Calculated properties

monoclinic HfO$_{2}$ [P2$_{1}$/c], Ta interstitial, charge +2, spin 1/2, about C1 symmetry, nucleus: Ta with 7 O at 2.07 to 2.39 Å and 2 Hf at 2.54 to 2.76 Å, part of the defect and with the most spin by r2SCAN on HSE06 geometries (remark: transition-metal guests' couplings missed their lab check; the orbital term is left out, and may be large; the isotropic part lacks core polarization; in a test radical the isotropic part was over 25% off the all-electron value) => ¹⁸¹Ta anisotropic hyperfine parameter b (A∥ = a + 2b) 58.3 MHz
am-InGaZnO$_{4}$, O atom (bonded to 3 In and 1 Zn at 2.07 to 2.18 Å), defect-free, melt-quenched sample 2 by LAK on r2SCAN geometries (remark: such values missed their lab check; a learned potential made the glass) => electric quadrupole coupling constant C_Q of the O-17 nucleus 1.88 MHz
gas-phase dissociative electron attachment e⁻ + SiMe3(StBu) → SiMe3⁻ + StBu by PBE0-D3(BJ)//ωB97X-D3(BJ) (remark: not checked against measurements) => thermochemical threshold E$_{th}$(0 K) 3.01 eV
interstitial K in a-SiCN:H with 21 at.% H, charge state q = +1, lowest-energy site per supercell, averaged over supercells by DFT-r2SCAN (remark: the glass is a bond-switching model; the guest binds to a flaw of the glass in some cells) => K Bader charge 0.85 e, total spin moment M$_{tot}$ 0 μ_B
Co + Re system (two neutral atoms in free space), lowest electronic state found, relative to the separated-atom limit by scalar-relativistic PBE0 (remark: not checked against measurements) => interaction potential at an internuclear distance of 0.7 Å 708.7 eV, interaction potential at an internuclear distance of 0.8 Å 393.7 eV, interaction potential at an internuclear distance of 0.9 Å 226.1 eV
a-SiO$_{2}$ (4.1 OH/nm²), reaction O-H* + Mo(PhEt)2 → O-Mo(PhEt)(PhEt·H)* (Mo(PhEt)2 = bis(ethylbenzene)molybdenum) at a full inhibitor layer of (dimethylamino)trimethylsilane (bound by SiMe3(NMe2) + H* → SiC3H9* + C2H7N; 2.8 per nm²), lateral cell area: 1.45 nm² by HSE06-D3(BJ)//r2SCAN+rVV10 (remark: not checked against measurements; a spectator ligand has slipped on or left its metal; one patch of a glass that a learned potential made; the slab has a lower form) => energy change of reaction from isolated reactants to adsorbed products 2.70 eV
an isolated pair of neutral Fe and Zr atoms, lowest electronic state found, head-on collision, by centre-of-mass energy by scalar-relativistic PBE0 (remark: not checked against measurements) => distance of closest approach at 1 eV 1.547 angstrom, distance of closest approach at 3 eV 1.483 angstrom, distance of closest approach at 10 eV 1.358 angstrom, distance of closest approach at 30 eV 1.199 angstrom, distance of closest approach at 100 eV 0.988 angstrom, distance of closest approach at 300 eV 0.793 angstrom
amorphous Si$_{3}$N$_{4}$ film surface with NH$_{2}$ and NH site densities of 4.3 and 4.3 nm⁻², respectively, reaction Mo(C6H6)2 → Mo(C6H6)* + C6H6, lateral cell area: 1.16 nm² by r2SCAN+rVV10 (remark: not checked against measurements; its edge-sharing tetrahedra may be unusually reactive; one patch of a glass that a learned potential made; the slab has a lower form) => ΔE$_{des}$ (gaseous product) 0.53 eV
zinc-blende GaAs [F-43m], Pt on Ga's site, net spin 2 μB at charge +1 and 3 μB at charge 0 by DFT-r2SCAN (remark: the spin is unsure; such values missed their lab check) => Franck–Condon shift d$_{FC}$ in charge state +1, from the geometry of charge state 0 0.07 eV, Huang–Rhys factor S for relaxation in charge state +1 from the geometry of charge state 0 4.5, ħΩ (charge +1, +1/0 configuration coordinate) 12 meV, Franck–Condon shift d$_{FC}$ in charge state 0, from the geometry of charge state +1 0.08 eV, Huang–Rhys factor S for relaxation in charge state 0 from the geometry of charge state +1 4.8, ħΩ (charge 0, +1/0 configuration coordinate) 14 meV
MoP [P-6m2], isolated 1.12 nm thick (10-10) slab, 8 atomic planes, asymmetric terminations, P-terminated upper surface with an ordered array of 9.7 N adatoms per nm², 300 K, current parallel to [0001] by PBEsol on rescaled r2SCAN geometries (remark: not checked against measurements) => width-normalized ballistic conductance at ΔE$_{F}$ = -0.2 eV 10.6 G₀/nm, width-normalized ballistic conductance at ΔE$_{F}$ = -0.1 eV 10.5 G₀/nm, width-normalized ballistic conductance at ΔE$_{F}$ = +0.1 eV 9.12 G₀/nm, width-normalized ballistic conductance at ΔE$_{F}$ = +0.2 eV 8.96 G₀/nm
amorphous In-Ga-Zn oxide (In:Ga:Zn = 2:1:1), O atom (bonded to 2 In and 1 Ga; 3.05 Å from the defect) at interstitial H (charge +1; as a hydroxyl; nearest metals In at 2.7 Å, In at 2.7 Å, In at 2.8 Å, In at 3.2 Å and Ga at 3.4 Å) by DFT-r2SCAN (remark: such values missed their lab check; a learned potential made the glass) => electric quadrupole coupling constant C_Q of the O-17 nucleus 4.14 MHz, asymmetry parameter of the nuclear quadrupole interaction 0.75
Rh [Fm-3m], Pb on Rh's site by PBEsol + defect scattering theory => residual resistivity per atomic percent in the dilute limit 3.46 μΩ cm per at.%
amorphous InGaZnO_x (In/Ga/Zn molar ratio 1/3/6), O atom (bonded to 1 Ga and 2 Zn; 3.22 Å from the defect) at an O vacancy (charge +2; the missing O was bonded to 2 Ga and 2 Zn; nearest metals Zn at 2.4 Å, Ga at 2.4 Å, Zn at 2.5 Å, Ga at 3.0 Å and Zn at 3.1 Å) by HSE06 on r2SCAN geometries (remark: such values missed their lab check; a learned potential made the glass) => electric quadrupole coupling constant C_Q of the O-17 nucleus 5.09 MHz
gas-phase dissociative ionization e⁻ + EtCHO → CH2CH2CHO + H⁺ + 2 e⁻, parent molecule: propanal by B2GP-PLYP-D3(BJ)//ωB97X-D3(BJ) (remark: this method's mean absolute error is over its lab check's limit) => thermochemical threshold E$_{th}$(0 K) 17.80 eV
AbA BcB CaC BcB stacked WSe$_{2}$ multilayer (layer number N = 4), stacking notation starts at the bottom, capitals mark anions by r2SCAN+rVV10 (remark: not checked against measurements) => layer-projected weight of the conduction band minimum (CBM) on layer 1 from the bottom 26 %, layer-projected weight of the conduction band minimum (CBM) on layer 2 from the bottom 39 %, layer-projected weight of the conduction band minimum (CBM) on layer 3 from the bottom 24 %, layer-projected weight of the conduction band minimum (CBM) on layer 4 from the bottom 11 %
wurtzite ZnO [P6$_{3}$mc], defect pair of a N-on-O substitution and the H interstitial, charge 0, atom: Zn with 3 O at 1.98 to 1.99 Å and 1 N at 2.02 Å, 2.0 Å from the defect by HSE06 ΔSCF on r2SCAN geometries (remark: such values missed their lab check, which had only other elements) => binding-energy shift of the Zn 2p photoemission peak from its position in the defect-free material 0.23 eV